Q: What does r2SCAN+rVV10 give for orthorhombic Cs1 Cu1 Se3 Zr1 (No. 63)?
A: The computed E$_{gap}$ is 0.50 eV.

Q: What does HSE give for tetragonal Ag2 Ba1 Se2 (No. 139)?
A: The computed E$_{gap}$ is 1.65 eV.

Q: What does HSE give for trigonal gallium oxide (No. 164)?
A: The computed E$_{gap}$ is 2.49 eV.
In experiments on Ga2O3 (β, monoclinic), the band gap is 4.8 eV (approximate).

Task: estimate the HSE result for monoclinic ordered CuBSe$_{0.5}$S$_{1.5}$ (No. 5).
Answer: computed E$_{gap}$ 2.54 eV

Task: estimate the HSE result for monoclinic aluminum telluride (No. 9).
Answer: computed E$_{gap}$ 2.19 eV
Measurements on Al2Te3 (phase not stated) find a band gap of 2.4 eV.

Task: estimate the B3LYP result for triclinic O41 Te20 (No. 1).
Answer: computed E$_{gap}$ 4.56 eV

Q: What does HSE give for Ruddlesden-Popper SrLa$_{2}$Al$_{2}$O$_{7}$?
A: The computed E$_{gap}$ is 4.38 eV.

Q: What does HSE give for monoclinic Li1 Nb5 O8 (No. 14)?
A: The computed E$_{gap}$ is 0.23 eV.

Task: estimate the r²SCAN result for tetragonal Ac1 Nb1 O4 (No. 88).
Answer: computed E$_{gap}$ 4.95 eV

Task: estimate the r²SCAN result for trigonal Mg1 O6 Te1 Ti1 (No. 149).
Answer: computed E$_{gap}$ 2.92 eV

Task: estimate the r²SCAN result for monoclinic As1 Nb1 O4 (No. 14).
Answer: computed E$_{gap}$ 3.22 eV

Q: What does HSE give for orthorhombic ordered Hg$_{0.25}$Zn$_{0.75}$Te (No. 31)?
A: The computed E$_{gap}$ is 1.65 eV.